Si, Fe at an interstitial site (Feᵢ), charge 0, spin 1, about Td symmetry, nucleus: Si with 4 Si at 2.34 to 2.36 Å, 4.74 Å from the atom with the most spin, mean of 4 alike by DD-PBE0 on HSE06 geometries (remark: the isotropic part lacks core polarization) => ²⁹Si isotropic hyperfine coupling constant 4.60 MHz, A_dip(²⁹Si) (A∥ = A_iso + 2A_dip) -0.38 MHz
Ta(110) whose terrace holds 4.9 Cl atoms per nm², etch step *TaCl3 + *Cl → TaCl4(g) (the Ta is an adatom, and takes Cl from the terrace), periodic surface cell, 1.23 nm² in area by RPBE//r²SCAN+rVV10 (remark: not checked against measurements; a higher saddle may lie on the way; the product is barely a minimum) => ETS − E_products(ads) 0.03 eV
Ti impurity in the Σ7 (0001) twist GB of hcp Ru, on the Ru site under the strongest compression, 1 solute/1.33 nm² by r²SCAN (remark: this method missed its lab check) => dopant or impurity segregation energy, bulk Ru substitutional site as zero (negative if trapped) -0.08 eV
bimolecular surface step from Al(N(CH₃)₂)3* + RuCl₂(CO)₃* to Al(N(CH₃)₂)3Cl* + RuCl(CO)₃* on RuAl(100) terminated by Al atoms by r²SCAN+rVV10//rev-vdW-DF2 (remark: the same calculation in rev-vdW-DF2 missed its lab check; close to its periodic image, so may depend on the cell's size; further bonds break past the saddle) => ΔE‡ from the separately adsorbed reactants 1.18 eV
lone Nb adatom on a suspended h-BN sheet, one layer thick, with a tetravacancy of one N and its three neighbours, its 6 edge atoms each saturated with one H, at the saddle point for penetration through the sheet by r²SCAN+rVV10 => out-of-plane distance from the center plane of the sheet 1.87 Å, q_Bader(Nb) 0.45 e, Hirshfeld moment on Nb 2.67 Bohr magnetons, net spin moment 3 Bohr magnetons, minimum Nb–H separation 1.90 Å, minimum Nb–N separation 2.25 Å
clean W(110) surface, reaction Hf(NMe2)4 → Hf(NMe2)3* + NMe2* (Hf(NMe2)4 = tetrakis(dimethylamido)hafnium) at a full inhibitor layer of ethanethiol (bound by EtSH → C2H5S* + ½ H2; 6.1 per nm²), 1.48 nm² of surface per supercell by optB88-vdW//r²SCAN+rVV10 (remark: not checked against measurements; from a constrained structure, not a true saddle; the inhibitors move aside, over an unknown barrier) => apparent barrier (transition state vs. separated reactants) 3.37 eV, energy barrier with respect to the adsorbed state 4.07 eV, change in transition-state energy on inhibition, inhibited minus uninhibited, most favourable site on each surface 6.33 eV
Cl-passivated Si(001)-(2×1), reaction Ge2H6(g) + Cl* → GeH3* + GeH3Cl(g) (exchange with a surface group; the two bonds swap partners) at a surface Ge atom next to Ge, slab model with a 2.36 nm² lateral cell by ωB97M-V//r²SCAN+rVV10 (remark: not checked against measurements) => activation energy with respect to the adsorbed reactant 2.15 eV, apparent activation energy (TS relative to the separated reactants) 1.87 eV, barrier for the back reaction of the adsorbed products 2.36 eV
m-ZrO₂, La at an interstitial site (Laᵢ), lowest-energy structure on the migration pathway by r²SCAN (remark: a rival form or path lies close; not checked against measurements) => lowest of the three principal elastic dipole components, charge +3, Fermi level pinned to the VBM (positive = lattice dilation) 30.2 eV, median eigenvalue of Pij for q = +3 and EF = Ev (positive = lattice expansion) 36.3 eV, largest principal value of the elastic dipole tensor in charge state +3 with the Fermi level at the VBM (positive for lattice expansion) 48.1 eV